First-principles data

compound; symmetry; measured; functional; TCW [K]
FeBiSr2O6; Fm-3m; -; r²SCAN; -637
PtCuY2Ba2O8; Pnma; -; r²SCAN+U; 1.6
alpha-quartz-type iron phosphate; P3_121; Curie-Weiss temperature = -60 K (trigonal); r²SCAN+U; -80
Sr2VF6; P21/c; -; r²SCAN+U; 0.12